DFT results

With HSE06, we obtain for the (100) surface plane of orthorhombic Ta5Au (Cmmm) (5.1 Å thick) a computed E_gap of 0.00 eV.

With rSCAN, we obtain for the (110) surface plane of chalcopyrite CuGaSe2 (7.9 Å thick) a computed E_gap of 1.39 eV. Experimentally, bulk CuGaSe2 (chalcopyrite, I-42d) has a band gap of 1.65 eV.

Calculations on the (001) surface of LiInSi2O6 (C2/c) (7.6 Å film) with mBEEF yield a computed E_gap of 2.14 eV.

With HSE03, we obtain for the (10-10) surface plane of hexagonal Zr3Co2PtAl3 (P-62m) (12.0 Å thick) a computed E_gap of 0.00 eV.

With HISS, we obtain for the (001) surface plane of triclinic Sr2CrN3 (P-1) (6.0 Å thick) a computed E_gap of 2.90 eV.

With PBEsol, we obtain for the (11-20) surface of LiCaGaF6 (P312) (10.2 Å film) a computed E_gap of 5.34 eV.

Calculations on the (11-20) surface plane of rhombohedral Ti3AgS6 (R-3) (8.8 Å thick) with BEEF-vdW yield a computed E_gap of 0.00 eV.

With r²SCAN+D3(BJ), we obtain for monoclinic Ca2Pd2Ga (C2/c) a computed E_gap of 0.00 eV.

Calculations on Co2Ni2IrAl5 (C2/m) with HSE06 yield a computed E_gap of 0.00 eV.

Calculations on triclinic NbV3O10 (P1) with HSE06 (remark: doubtful: it relaxed to a cell whose proportions differ from the given one's by over 8%) yield a computed E_gap of 3.40 eV.

Calculations on a (001)-oriented film of TiPt4 (~14 Å thick, indexed on the ordered crystal's axes, outermost Pt replaced by Ir) with HSE06 yield a computed E_gap of 0.00 eV.

Calculations on the (110) surface plane of tetragonal Ta2Ir2AlSb (I-42d) (10.7 Å thick) with PBEsol yield a computed E_gap of 0.00 eV.

With SG4, we obtain for orthorhombic Sc2Se2Te (Immm) a computed E_gap of 0.25 eV.

With PBEsol+D3(BJ), we obtain for KCaAs (P4/nmm) a computed E_gap of 1.30 eV.

Calculations on a (110) film of Ti3Sn (about 10 Å thick) with PBEsol yield a computed E_gap of 0.00 eV.

With HSEsol, we obtain for the (001) surface of RhPt8Al2 (C2/m) (11.8 Å film) a computed E_gap of 0.00 eV.

With r2SCAN, we obtain for the (100) surface plane of tetragonal Ba4Sr4Ca5 (I4/m) (7.4 Å thick) a computed E_gap of 0.00 eV.

With HSE06, we obtain for the (010) surface plane of monoclinic FrCuAs (C2/m) (4.1 Å thick) (remark: doubtful) a computed E_gap of 0.37 eV.

Calculations on the (111) surface plane of cubic Ra2Sn (Fm-3m) (9.8 Å thick) with r²SCAN+SOC yield a computed E_gap of 0.20 eV.

Calculations on a (100)-oriented film of Cs3Rb2I5 (parent-cubic {211} orientation, thickness of about 8 Å, with replacement of the outermost cesium by potassium) with sX-LDA yield a computed E_gap of 3.26 eV.

With optB88-vdW, we obtain for TiNb2Cu (P4mm) a computed E_gap of 0.00 eV.

Calculations on an isolated sheet of trigonal Sn2Se3 (P-3m1) (2-layer) with LDA yield a computed E_gap of 0.00 eV.

With rev-vdW-DF2, we obtain for an isolated sheet of monoclinic MoReS4 (Pc) (2-layer) a computed E_gap of 0.00 eV.

With optB88-vdW, we obtain for tetragonal ScHfZn2 (P4/mmm) a computed E_gap of 0.00 eV.